Simulation summary

ScAl3C3 (space group P63/mmc) | r2SCAN+rVV10 | density 3.33 g/cc | E_coh 6.02 eV/atom
orthorhombic WICl2 (space group Ama2) | r2SCAN+U | density 5.57 g/cc
Y3Au3Ga8 (space group Immm) | r2SCAN | density 8.99 g/cc | E_compound − E_competing phases 42 meV per atom | E_coh 3.84 eV/atom | total density of states (TDOS) at EF 0.25 per eV per atom
monoclinic HgTe (space group P2/c) | r2SCAN | density 8.27 g/cc | E_compound − E_competing phases 54 meV per atom | E_coh 1.51 eV/atom [measured: HgTe (F-43m): density = 8.17 g/cm³, cohesive energy = 1.64 eV per atom]
hexagonal HfOs2 (space group P63/mmc) | r2SCAN | density 18.74 g/cc | E_coh 7.96 eV/atom | total density of states (TDOS) at EF 0.85 per eV per atom
tetragonal HfW2O6 (space group P42/mnm) | r2SCAN | density 10.19 g/cc | E_compound − E_competing phases 171 meV per atom | E_coh 6.87 eV/atom
monoclinic LiAs2O3Cl (space group Cm) | r2SCAN+rVV10 | density 3.67 g/cc | E_coh 4.03 eV/atom
monoclinic Co3Al3Cr2O12 (space group P21) | r2SCAN+U | density 4.83 g/cc | E_compound − E_competing phases 93 meV per atom
tetragonal TbRhIn5 (space group P4/mmm) | r2SCAN | density 8.70 g/cc | E_compound − E_competing phases -26 meV per atom | total density of states (TDOS) at EF 0.32 per eV per atom
hexagonal Ba2Cd2I (space group P-6m2) | r2SCAN | density 5.17 g/cc | E_compound − E_competing phases -25 meV per atom | E_coh 2.40 eV/atom
hexagonal BaSr2S3 (space group P63/mmc) | r2SCAN+rVV10 | density 3.93 g/cc | E_compound − E_competing phases 25 meV per atom | E_coh 5.01 eV/atom
monoclinic Eu(OH)3 (space group P21/m) | r2SCAN+rVV10 | density 4.81 g/cc | E_compound − E_competing phases 25 meV per atom | E_coh 4.42 eV/atom [measured: Eu(OH)3 (P63/m): density = 5.37 g/cm³]